Mo self-diffusion along the Σ13 (431)[-111] symmetric tilt grain boundary in bcc Mo; GGA-PBEsol (remark: the same calculation in r2SCAN missed its lab check); Mo monovacancy formation energy: 1.73 eV; formation energy E_f of the Mo self-interstitial defect: 2.17 eV